Computed values

At the r2SCAN+rVV10 level, a surface O atom (bonded to 3 Al; 1.4 Å below the surface's top heavy atom; one of 5 alike) of hydroxylated α-Al2O3(1-102) substrate with 4.1 × 10¹⁴ terminal and 4.1 × 10¹⁴ bridging OH groups per cm² shows a smallest bond length d(O–Al) of 1.77 Å and a maximum O–Al bond length of 1.93 Å.